{"formula": "Fe5O8", "sg": "C2/m", "xc": "r2SCAN+U", "crystal density [g/cm3]": 4.74, "decomposition energy ΔE_d (compound minus competing phases) [meV/atom]": 116}